First-principles data

Calculations on the (111) surface of Zr8Ni9Si7 (space group Cm) (no spin) with r2SCAN meta-GGA yield an E_surf of 2.1 J/m^2.
Calculations on Na3Bi2SbSe6 (space group C2/m) with r2SCAN+rVV10 yield a formation energy from the elements of -0.8 eV per atom.
Calculations on the (010) surface of TaRh6Zn5 (space group Cmmm) with RPBE yield an E_ad of H using RPBE of -0.41 eV, an E_ad of S using RPBE of -1.00 eV and a RPBE adsorption energy difference E_ads(H) − E_ads(S) of 0.59 eV.
Calculations on rosiaite-type CoGeTeO6 with r2SCAN meta-GGA yield a formation energy from the elements of -1.3 eV per atom.
Calculations on AgRe2N4 (space group I-42m) with r2SCAN meta-GGA yield a formation energy from the elements of 0.3 eV per atom.
Calculations on MnIn30SiAs32 (space group P-43m) with r2SCAN+rVV10 (remark: the magnetic order is undecided) yield a maximum local magnetic moment of 4.15 μB, a magnetic polarization J of 0.00 T and an energy advantage of parallel spin alignment over the best alternative arrangement of -2 meV per magnetic atom.
Calculations on Na6O(SO4)2 (space group Fm-3m) with r2SCAN meta-GGA yield a V/N of 13 Å3/atom.
With r2SCAN meta-GGA, we obtain for the (0001) surface of NbSi2P4 (space group P63/mmc) an E_surf of 0.0 J/m^2.